DFT results

## zinc selenate (Pnma)
r2SCAN meta-GGA results
n(Zn 3d) per atom summed over filled states: 9.9
normalized first moment of the occupied Zn 3d projected density of states about the VBM: -4.00 eV
n(Se 4p) per atom summed over filled states: 1.4
normalized first moment of the occupied Se 4p projected density of states about the VBM: -5.70 eV
n(O 2p) per atom summed over filled states: 5.0
normalized first moment of the occupied O 2p projected density of states about the VBM: -2.67 eV

## CrPbLiO₄ (Imma)
r²SCAN+U results
n(Pb 6s) per atom summed over filled states: 1.0
normalized first moment of the occupied Pb 6s projected density of states about the VBM: -7.39 eV
n(Pb 6p) per atom summed over filled states: 0.9
normalized first moment of the occupied Pb 6p projected density of states about the VBM: -4.11 eV
n(Cr 3d) per atom summed over filled states: 4.0
normalized first moment of the occupied Cr 3d projected density of states about the VBM: -1.89 eV

## C₆H₈MnN₈O₄ (Pnnm)
r²SCAN+rVV10 results
n(Mn 3d) per atom summed over filled states: 5.2
normalized first moment of the occupied Mn 3d projected density of states about the VBM: -1.96 eV
n(C 2p) per atom summed over filled states: 2.0
normalized first moment of the occupied C 2p projected density of states about the VBM: -6.74 eV
n(O 2p) per atom summed over filled states: 4.7
normalized first moment of the occupied O 2p projected density of states about the VBM: -5.49 eV

## C₈H₁₆B₂CaN₄ (Ccce)
r²SCAN+rVV10 results
n(H 1s) per atom summed over filled states: 0.9
normalized first moment of the occupied H 1s projected density of states about the VBM: -3.20 eV

## InBa₂O₃F (P4/nmm)
r2SCAN meta-GGA results
n(O 2p) per atom summed over filled states: 5.2
normalized first moment of the occupied O 2p projected density of states about the VBM: -1.55 eV
n(F 2p) per atom summed over filled states: 5.8
normalized first moment of the occupied F 2p projected density of states about the VBM: -4.00 eV

## KNaGe2Cl6 (C2/c)
r²SCAN+rVV10 results
n(K 3p) per atom summed over filled states: 6.0
normalized first moment of the occupied K 3p projected density of states about the VBM: -12.13 eV
n(Ge 4s) per atom summed over filled states: 1.8
normalized first moment of the occupied Ge 4s projected density of states about the VBM: -5.42 eV
n(Ge 4p) per atom summed over filled states: 1.7
n(Cl 3p) per atom summed over filled states: 5.5

## PrMo2Si2C (P4/mmm)
r2SCAN meta-GGA results
n(C 2p) per atom summed over filled states: 3.1
EF-referenced center of mass of the occupied C 2p partial DOS: -4.28 eV

## tetragonal double perovskite WCaSr₂O₆
r2SCAN meta-GGA results
n(W 5d) per atom summed over filled states: 3.0
normalized first moment of the occupied W 5d projected density of states about the VBM: -3.89 eV
n(O 2p) per atom summed over filled states: 5.1
normalized first moment of the occupied O 2p projected density of states about the VBM: -1.76 eV

## BiAgSrF₆ (P4₂nm)
r2SCAN meta-GGA results
n(F 2p) per atom summed over filled states: 5.7
normalized first moment of the occupied F 2p projected density of states about the VBM: -3.82 eV

## CuRhBaSb₂ (P4/nmm)
r2SCAN meta-GGA results
n(Sb 5s) per atom summed over filled states: 1.7
EF-referenced center of mass of the occupied Sb 5s partial DOS: -9.58 eV
n(Sb 5p) per atom summed over filled states: 3.8
EF-referenced center of mass of the occupied Sb 5p partial DOS: -3.04 eV

## Ag₃Tb₂RbTe₅ (Cmcm)
r²SCAN+rVV10 results
n(Rb 4p) per atom summed over filled states: 6.0
normalized first moment of the occupied Rb 4p projected density of states about the VBM: -11.52 eV
n(Ag 4d) per atom summed over filled states: 9.9
normalized first moment of the occupied Ag 4d projected density of states about the VBM: -4.46 eV
n(Tb 5d) per atom summed over filled states: 2.0
n(Te 5s) per atom summed over filled states: 1.8

## In₂Cs₃H₄ (C2/c)
r²SCAN+rVV10 results
n(H 1s) per atom summed over filled states: 1.3
EF-referenced center of mass of the occupied H 1s partial DOS: -4.12 eV

## NbHfN₂ (Pbcm)
r2SCAN meta-GGA results
n(Hf 5d) per atom summed over filled states: 2.4
EF-referenced center of mass of the occupied Hf 5d partial DOS: -4.38 eV
n(Nb 4d) per atom summed over filled states: 3.5
EF-referenced center of mass of the occupied Nb 4d partial DOS: -3.84 eV
n(N 2p) per atom summed over filled states: 4.1
EF-referenced center of mass of the occupied N 2p partial DOS: -5.46 eV

## C24H22N4O8S2 (P-1)
r²SCAN+rVV10 results
n(C 2p) per atom summed over filled states: 2.7
normalized first moment of the occupied C 2p projected density of states about the VBM: -4.65 eV
n(H 1s) per atom summed over filled states: 0.6
normalized first moment of the occupied H 1s projected density of states about the VBM: -5.81 eV
n(O 2p) per atom summed over filled states: 4.8
normalized first moment of the occupied O 2p projected density of states about the VBM: -2.83 eV

## Co3Ni (Cmmm)
r2SCAN meta-GGA results
n(Co 3d) per atom summed over filled states: 7.7
EF-referenced center of mass of the occupied Co 3d partial DOS: -3.01 eV
n(Ni 3d) per atom summed over filled states: 8.8
EF-referenced center of mass of the occupied Ni 3d partial DOS: -2.45 eV

## Am₂Cs₅S₄ICl₈ (Immm)
r²SCAN+rVV10 results
n(Cs 5p) per atom summed over filled states: 6.0
normalized first moment of the occupied Cs 5p projected density of states about the VBM: -7.00 eV
n(Am 6d) per atom summed over filled states: 2.1
n(Am 5f) per atom summed over filled states: 6.3
normalized first moment of the occupied Am 5f projected density of states about the VBM: -0.78 eV
n(S 3p) per atom summed over filled states: 4.2

## La3GaSn2 (Pnma)
r2SCAN meta-GGA results
n(La 5d) per atom summed over filled states: 2.1
EF-referenced center of mass of the occupied La 5d partial DOS: -1.57 eV
n(La 4f) per atom summed over filled states: 0.1
EF-referenced center of mass of the occupied La 4f partial DOS: -1.26 eV
n(Ga 4s) per atom summed over filled states: 1.1
EF-referenced center of mass of the occupied Ga 4s partial DOS: -6.42 eV

## Sn₂Au₃Ag₂ (P1̄)
r2SCAN meta-GGA results
n(Ag 4d) per atom summed over filled states: 9.8
EF-referenced center of mass of the occupied Ag 4d partial DOS: -4.88 eV
n(Au 5d) per atom summed over filled states: 9.7
EF-referenced center of mass of the occupied Au 5d partial DOS: -4.69 eV
n(Sn 5s) per atom summed over filled states: 1.7
EF-referenced center of mass of the occupied Sn 5s partial DOS: -7.36 eV

## ScAsSe (Pnma)
r2SCAN meta-GGA results
n(Sc 3d) per atom summed over filled states: 1.8
n(As 4s) per atom summed over filled states: 1.7
normalized first moment of the occupied As 4s projected density of states about the VBM: -11.05 eV
n(As 4p) per atom summed over filled states: 3.5
normalized first moment of the occupied As 4p projected density of states about the VBM: -3.67 eV
n(Se 4p) per atom summed over filled states: 4.7

## Ni₄La₃Ge₂ (C2/m)
r2SCAN meta-GGA results
n(La 5d) per atom summed over filled states: 2.2
EF-referenced center of mass of the occupied La 5d partial DOS: -2.20 eV
n(La 4f) per atom summed over filled states: 0.2
EF-referenced center of mass of the occupied La 4f partial DOS: -1.46 eV
n(Ni 3d) per atom summed over filled states: 8.9
EF-referenced center of mass of the occupied Ni 3d partial DOS: -1.72 eV

## ZrNiCuAl (F-43m)
r2SCAN meta-GGA results
n(Zr 4d) per atom summed over filled states: 3.3
EF-referenced center of mass of the occupied Zr 4d partial DOS: -2.60 eV
n(Ni 3d) per atom summed over filled states: 8.9
EF-referenced center of mass of the occupied Ni 3d partial DOS: -1.95 eV
n(Cu 3d) per atom summed over filled states: 9.7
EF-referenced center of mass of the occupied Cu 3d partial DOS: -3.53 eV

## GaMg₃La₄ (P4/mmm)
r2SCAN meta-GGA results
n(La 5d) per atom summed over filled states: 2.6
EF-referenced center of mass of the occupied La 5d partial DOS: -1.24 eV
n(La 4f) per atom summed over filled states: 0.1
EF-referenced center of mass of the occupied La 4f partial DOS: -0.75 eV
n(Ga 4s) per atom summed over filled states: 1.2
EF-referenced center of mass of the occupied Ga 4s partial DOS: -5.99 eV

## ZnAuPdNb (P4mm)
r2SCAN meta-GGA results
n(Nb 4d) per atom summed over filled states: 4.3
EF-referenced center of mass of the occupied Nb 4d partial DOS: -2.28 eV
n(Pd 4d) per atom summed over filled states: 9.3
EF-referenced center of mass of the occupied Pd 4d partial DOS: -3.65 eV
n(Au 5d) per atom summed over filled states: 9.6
EF-referenced center of mass of the occupied Au 5d partial DOS: -5.36 eV

## GaPtNiTi (I4̄m2)
r2SCAN meta-GGA results
n(Ga 4s) per atom summed over filled states: 1.2
EF-referenced center of mass of the occupied Ga 4s partial DOS: -7.74 eV
n(Ga 4p) per atom summed over filled states: 2.7
EF-referenced center of mass of the occupied Ga 4p partial DOS: -3.96 eV